| compound | space group | case | experimental value | functional | remark | result |
|---|---|---|---|---|---|---|
| orthorhombic Pd2V5Nb5 | Pmmm | superlattice, 1/1 stacking | - | AM05 | - | 589 nm reflectivity 63.80 %; RI at 589 nm 3.030; k at 589 nm 4.152; RI at 193 nm 0.847; k at 193 nm 2.583 |
| monoclinic LiSeAsS | Pm | - | - | HSE06 | doubtful | 589 nm reflectivity 56.32 %; k at 589 nm 3.223 |
| cubic Mg3Pt | Pm-3m | - | - | TM | - | 589 nm reflectivity 83.44 %; RI at 589 nm 0.809; RI at 193 nm 0.787; k at 193 nm 1.464 |
| orthorhombic Cr4VNb | Pmma | superlattice, 2/2 stacking | - | PBEsol | - | 589 nm reflectivity 67.19 %; RI at 589 nm 4.743; k at 589 nm 4.985; RI at 193 nm 0.933; k at 193 nm 2.714 |
| hexagonal Sn2Ti3Zr3 | P-6m2 | superlattice, 1/1 stacking | - | r2SCAN | - | 589 nm reflectivity 55.38 %; RI at 589 nm 2.848; k at 589 nm 3.275; RI at 193 nm 1.692; k at 193 nm 2.572 |
| tetragonal InCr4 | I4/m | - | - | r2SCAN | not the ground state; doubtful | 589 nm reflectivity 63.03 %; RI at 589 nm 5.108; RI at 193 nm 1.705; k at 193 nm 2.172 |
| trigonal InScK2O4 | P-3m1 | superlattice, 1/1 stacking | - | HSE06+BSE | - | 589 nm reflectivity 11.30 %; RI at 589 nm 2.013 |
| hexagonal Ag2Ba | P6/mmm | - | - | PBEsol+D3(BJ) | - | 589 nm reflectivity 61.07 %; RI at 589 nm 1.690; k at 589 nm 3.183; RI at 193 nm 0.921; k at 193 nm 1.435 |
| monoclinic Ti4Cd2SiC | P2/m | superlattice, 1/1 stacking | - | r2SCAN | - | 589 nm reflectivity 52.47 %; RI at 589 nm 2.926; k at 589 nm 3.035; RI at 193 nm 1.163; k at 193 nm 2.244 |
| Zr4MnFeZn2 | P4/mmm | 1 + 1 superlattice | - | PBEsol | - | 589 nm reflectivity 55.28 %; RI at 589 nm 3.360; k at 589 nm 3.324; RI at 193 nm 1.147; k at 193 nm 2.182 |
| monoclinic Hg2CuBSe2S2 | C2 | superlattice, 1/1 stacking | - | PBEsol | - | 589 nm reflectivity 39.40 %; RI at 589 nm 3.501; k at 589 nm 1.688; RI at 193 nm 1.860; k at 193 nm 1.787; lowest photon energy hν with α ≥ 10 μm⁻¹ 1.512 eV |
| tetragonal Cu2Co8NbTa | P-4m2 | superlattice, 1/1 stacking | - | PBEsol | - | 589 nm reflectivity 60.41 %; RI at 589 nm 3.281; RI at 193 nm 0.985 |
| cubic ZnIrTiMg | F-43m | - | - | r2SCAN | - | 589 nm reflectivity 56.06 %; RI at 589 nm 3.656; k at 589 nm 3.406; RI at 193 nm 1.108; k at 193 nm 2.152 |
| monoclinic PtPdNi2Si2 | P2_1/m | superlattice, 2/2 stacking | - | mBEEF | - | 589 nm reflectivity 54.11 %; RI at 589 nm 3.055; k at 589 nm 3.192; RI at 193 nm 1.841; k at 193 nm 1.976 |
| tetragonal PbPtPdYb | P4/mmm | superlattice, 1/1 stacking | - | LDA | - | 589 nm reflectivity 62.77 %; RI at 589 nm 2.652; k at 589 nm 3.893; RI at 193 nm 1.318; k at 193 nm 1.845 |
| LaPt4 | I4/mmm | - | - | PBEsol | - | 589 nm reflectivity 56.69 %; RI at 589 nm 3.663; k at 589 nm 3.476; RI at 193 nm 1.340; k at 193 nm 2.103 |
| tetragonal ZnMnZr2 | P4/mmm | - | - | r2SCAN | - | 589 nm reflectivity 51.75 %; RI at 589 nm 3.875; k at 589 nm 2.891; RI at 193 nm 1.167; k at 193 nm 2.310 |
| tetragonal Ni2MnTa | I4/mmm | - | - | r2SCAN | - | 589 nm reflectivity 52.50 %; RI at 589 nm 4.051; k at 589 nm 2.933; RI at 193 nm 1.029 |
| tetragonal TiSeS | P-4m2 | superlattice, 2/2 stacking | - | PBEsol | - | 589 nm reflectivity 37.57 %; RI at 589 nm 2.353; k at 589 nm 1.958; RI at 193 nm 1.054; k at 193 nm 1.692 |
| orthorhombic IrGe | Pnma | - | - | PBEsol | - | 589 nm reflectivity 43.29 %; k at 589 nm 2.151; RI at 193 nm 2.222; k at 193 nm 2.525 |
| tetragonal Pt4Ce | I4/mmm | - | - | r2SCAN | - | 589 nm reflectivity 61.78 %; RI at 589 nm 4.059; k at 589 nm 4.109; RI at 193 nm 1.204; k at 193 nm 2.050 |
| tetragonal Pb2PtYb | P4/mmm | - | - | SCAN | - | 589 nm reflectivity 74.02 %; RI at 589 nm 1.740; k at 589 nm 4.391; RI at 193 nm 1.111; k at 193 nm 1.534 |
| tetragonal Ti2PbBaO6 | P4mm | superlattice, 1/1 stacking | - | HSE06+BSE | doubtful: differences from other cells or methods may come from unequal k-meshes, smearings or other settings | 589 nm reflectivity 18.77 %; RI at 589 nm 2.529 |
| tetragonal PdNb5 | P4/mmm | - | - | OFR2 | - | 589 nm reflectivity 65.23 %; RI at 589 nm 2.863; k at 589 nm 4.244; RI at 193 nm 0.817; k at 193 nm 2.731 |
| tetragonal sodium potassium niobate | P4mm | superlattice, 1/1 stacking | Na0.5K0.5NbO3 (alloy, Amm2): refractive index 2.247 (film, at 670 nm, in the basal plane, 298 K, waveguide refractometry) | HSE06 | - | 589 nm reflectivity 12.94 %; RI at 589 nm 2.124; k at 589 nm 0.000; RI at 193 nm 2.428; k at 193 nm 1.220 |
| CaIrO3-type magnesium metagermanate | - | - | MgGeO3 (phase not stated): refractive index 1.755 (at 589 nm, middle principal value) | G0W0+BSE | - | 589 nm reflectivity 9.569 %; RI at 589 nm 1.896 |
| tetragonal PdV2 | P4/nmm | - | - | PBEsol | - | 589 nm reflectivity 64.08 %; k at 193 nm 2.422 |
| monoclinic GaInZn2P2O2 | Pm | superlattice, 2/2 stacking | - | r2SCAN | - | 589 nm reflectivity 25.36 %; RI at 589 nm 2.932; k at 589 nm 0.503; RI at 193 nm 2.057; k at 193 nm 2.034 |
| cubic PbSnW6 | F4_132 | superlattice, 2/2 stacking | - | r2SCAN | - | 589 nm reflectivity 55.95 %; RI at 589 nm 4.657; k at 589 nm 3.208; RI at 193 nm 1.835; k at 193 nm 2.438 |
| hexagonal zirconium monotelluride | P-6m2 | - | - | SCAN | - | 589 nm reflectivity 41.88 %; RI at 589 nm 3.482; k at 589 nm 1.969; RI at 193 nm 1.983; k at 193 nm 2.473 |
| tetragonal Ni4Mn2NbTa | P4/mmm | superlattice, 1/1 stacking | - | r2SCAN | - | 589 nm reflectivity 54.49 %; RI at 589 nm 4.274; k at 589 nm 3.122; RI at 193 nm 0.927; k at 193 nm 2.382 |
| orthorhombic CdMgTe2 | Pmmn | superlattice, 4/4 stacking | - | PBEsol | - | 589 nm reflectivity 38.21 %; RI at 589 nm 4.108; k at 589 nm 0.708; RI at 193 nm 1.224; k at 193 nm 2.327 |